We ran transition-state theory on ωB97M-V//r2SCAN+rVV10 on triethylaluminium adsorbed on a full inhibitor layer of (dimethylamino)trimethylsilane (bound by SiMe3(NMe2) + H* → SiC3H9* + C2H7N; 0.7 per nm²) on methylated amorphous SiO2 with 2.8 Si-CH3/nm² and 1.4 OH/nm² (model of SiOCH) (1.45 nm² of surface per supercell) (remark: not checked against measurements; one patch of a glass that a learned potential made; the slab may have a lower form; with estimated vibrations) and found that its Arrhenius activation energy of molecular desorption (250 °C) is 0.86 eV, its log10 of the rate constant of molecular desorption in s⁻¹ (150 °C) is 9.2, its log10 of the rate constant of molecular desorption in s⁻¹ (250 °C) is 11.2 and its log10 of the rate constant of molecular desorption in s⁻¹ (350 °C) is 12.5.